Computed values

reaction Mo(CH2CHCHCH2)3(g) + 3/2 (CH3)3CNH2(g) → Mo(s) + 3/2 CH3C(CH2)CH3(g) + 3 CH3CHCH2(g) + 3/2 CH3CN(g) by ωB97M(2) with measured sublimation enthalpies (remark: the same calculation in ωB97M-V missed its lab check) => enthalpy change of the reaction at 298 K 0.04 eV
Ge(100)-(2×1) surface with every surface dimer terminated by one Cl per atom, etch step (*Ge)GeCl3 → *GeCl + GeCl2(g) (GeCl2 leaving; once the site has reacted with 2 HCl), 1.28 nm² surface cell by transition-state theory on HSE06-D3(BJ)//r²SCAN+rVV10 (remark: r2SCAN+rVV10 missed its lab check on barriers; includes the strain of a crowded layer) => log10 of the rate constant for crossing the barrier (in s⁻¹) at 25 °C -4.5, log10 of the rate constant for crossing the barrier (in s⁻¹) at 250 °C 3.1, log10 of the rate constant for crossing the barrier (in s⁻¹) at 600 °C 7.2
4H-silicon carbide (space group #186), S-for-Si substitution, ground-state configuration in each charge state by HSE06 (remark: not checked against measurements) => hydrostatic strain-induced shift in formation energy for charge state q = +2 at ΔV/V = -1.5%, with E_F at the valence band maximum -76 meV, hydrostatic strain-induced shift in formation energy for charge state q = +2 at ΔV/V = +1.5%, with E_F at the valence band maximum 72 meV, change in defect formation energy at -2% biaxial strain in the (001) plane for charge state +2, with the Fermi level at the VBM -19 meV, change in defect formation energy at +2% biaxial strain in the (001) plane for charge state +2, with the Fermi level at the VBM 334 meV, ΔE_form (-1% strain, uniaxial stress ∥ [100], q = +2, E_F at VBM, most stable orientation) 101 meV, ΔE_form (+1% strain, uniaxial stress ∥ [100], q = +2, E_F at VBM, most stable orientation) 104 meV
the coincidence interface of Ir(111) with Ti-terminated TiN(111), matched at 16:13 surface cells, rotated by 13.9°, TiN strained by 0.8% and 0.8% by r2SCAN (remark: an idealized interface) => lowest formation energy of an interfacial Ir vacancy (against bulk Ir) 1.25 eV, lowest formation energy of an interfacial Ir interstitial (against bulk Ir) 4.65 eV